According to LAK on r²SCAN geometries, a Ga atom (bonded to 4 O; 3.79 Å from the defect) at an O vacancy holding two H (charge +2; as one H on metal and a hydroxyl; the missing O was bonded to 2 Ga and 1 Zn; nearest metals Ga at 1.9 Å, Ga at 1.9 Å, Zn at 2.6 Å, In at 3.6 Å and Ga at 3.8 Å) in amorphous InGaZnO4 with a low mass density of 5.24 g cm⁻³ (remark: such values missed their lab check; a learned potential made the glass) has a NQCC C_Q for Ga-71 of -17.0 MHz.

According to HSE06 on r²SCAN geometries, a Ga atom (bonded to 5 O; 3.46 Å from the defect) at interstitial H (charge -1; as a hydroxyl; nearest metals Ga at 2.4 Å, Ga at 2.5 Å, Ga at 2.5 Å, Ga at 2.6 Å and Ga at 2.7 Å) in amorphous Ga2O3 (a-Ga2O3) (remark: such values missed their lab check; a learned potential made the glass; metals trap two of the electrons, and in HSE06 such forms are almost never as stable as charge +1; includes a lasting rearrangement of the glass) has a NQCC C_Q for Ga-71 of 16.8 MHz.

At the HSE06 on r²SCAN geometries level, a Ga atom (bonded to 4 O; 3.02 Å from the defect) at interstitial H (charge +1; as a hydroxyl; nearest metals In at 2.5 Å, Ga at 2.5 Å, In at 2.6 Å, Ga at 3.0 Å and Ga at 3.0 Å) in amorphous In-Ga-Zn oxide (In:Ga:Zn = 1:2:1) (remark: such values missed their lab check; a learned potential made the glass; includes a lasting rearrangement of the glass) shows a NQCC C_Q for Ga-71 of 13.8 MHz.

According to r2SCAN meta-GGA, a Ga atom (with a share of the trapped electrons; neighbours O at 1.84, 1.89 and 1.95 Å; nearest metal Zn at 2.37 Å; 2.61 Å from the defect) at an O vacancy holding one H (charge -1; as H on metal; the missing O was bonded to 3 In and 1 Ga; nearest metals In at 1.8 Å, In at 2.4 Å, Ga at 2.6 Å, In at 3.5 Å and In at 3.6 Å) in non-crystalline In–Ga–Zn oxide with [In]:[Ga]:[Zn] = 2:1:1 (remark: such values missed their lab check; a learned potential made the glass; it may ionize in a larger cell; metals trap two of the electrons, and in HSE06 such forms are almost never as stable as charge +1; includes a lasting rearrangement of the glass) has a NQCC C_Q for Ga-71 of -22.2 MHz and an EFG asymmetry parameter η of 0.45.

At the LAK on r²SCAN geometries level, a Ga atom (bonded to 4 O; 3.12 Å from the defect) at interstitial H (charge -1; as a hydroxyl; nearest metals Ga at 2.5 Å, Ga at 2.5 Å, Ga at 2.7 Å, Ga at 3.0 Å and Ga at 3.1 Å) in amorphous In-Ga oxide (In:Ga = 1:5) (remark: such values missed their lab check; a learned potential made the glass; metals trap two of the electrons, and in HSE06 such forms are almost never as stable as charge +1; includes a lasting rearrangement of the glass) shows a NQCC C_Q for Ga-71 of 12.2 MHz.

According to LAK on r²SCAN geometries, a Ga atom (bonded to 4 O; 2.79 Å from the defect) at interstitial H (charge -1; as a hydroxyl; nearest metals In at 2.7 Å, In at 2.7 Å, In at 2.7 Å, Ga at 2.8 Å and In at 3.2 Å) in amorphous In-Ga oxide (In:Ga = 3:1) (remark: such values missed their lab check; a learned potential made the glass; metals trap two of the electrons, and in HSE06 such forms are almost never as stable as charge +1; includes a lasting rearrangement of the glass) has a NQCC C_Q for Ga-71 of 23.4 MHz.

At the HSE06 on r²SCAN geometries level, a Ga atom (bonded to 5 O at 1.85 to 2.03 Å) in amorphous In-Ga oxide (In:Ga = 1:2) (defect-free, quenched sample 2) (remark: such values missed their lab check; a learned potential made the glass; the sign means little, as η is near 1) shows a NQCC C_Q for Ga-71 of 9.4 MHz.

According to LAK on r²SCAN geometries, a Ga atom (bonded to 4 O; 3.84 Å from the defect) at interstitial H (charge -1; as H on metal; nearest metals Zn at 1.7 Å, Zn at 1.7 Å, Zn at 1.8 Å, In at 2.9 Å and Zn at 3.3 Å) in non-crystalline In–Ga–Zn oxide with [In]:[Ga]:[Zn] = 5:1:6 (remark: such values missed their lab check; a learned potential made the glass; usually not the lowest form at this charge; includes a lasting rearrangement of the glass) has a NQCC C_Q for Ga-71 of 8.5 MHz.

At the HSE06 on r²SCAN geometries level, a Ga atom (bonded to 4 O at 1.85 to 1.91 Å) in non-crystalline In–Ga–Zn oxide with [In]:[Ga]:[Zn] = 3:1:2 (defect-free, quenched sample 3) (remark: such values missed their lab check; a learned potential made the glass; the sign means little, as η is near 1) shows a NQCC C_Q for Ga-71 of 12.9 MHz.

At the LAK on r²SCAN geometries level, a Ga atom (bonded to 4 O; 2.83 Å from the defect) at an O vacancy (charge +2; the missing O was bonded to 3 Ga; nearest metals Ga at 2.3 Å, Ga at 2.6 Å, Ga at 2.8 Å, Ga at 2.8 Å and Zn at 2.9 Å) in non-crystalline In–Ga–Zn oxide with [In]:[Ga]:[Zn] = 1:3:2 (remark: such values missed their lab check; a learned potential made the glass) shows a NQCC C_Q for Ga-71 of 25.8 MHz.

At the r2SCAN meta-GGA level, a Ga atom (bonded to 6 O; to 5 O without the defect; 2.58 Å from the defect) at interstitial H (charge -1; as a hydroxyl; nearest metals Ga at 2.4 Å, Ga at 2.4 Å, Ga at 2.6 Å, In at 2.9 Å and In at 3.1 Å) in amorphous indium gallium oxide with an atomic In:Ga ratio of 1:1 (remark: such values missed their lab check; a learned potential made the glass; it may ionize in a larger cell; metals trap two of the electrons, and in HSE06 such forms are almost never as stable as charge +1; includes a lasting rearrangement of the glass) shows a NQCC C_Q for Ga-71 of -4.1 MHz and an EFG asymmetry parameter η of 0.24.